Crystal & Symmetry & Case & Functional & Formation energy per atom [eV/atom] \\
\hline
ordered In₀.₇₅Al₀.₂₅Sb & Cm, No. 8 & ordered Cm structure with 33% unlike-atom pairs & GGA-PBEsol & -0.08 \\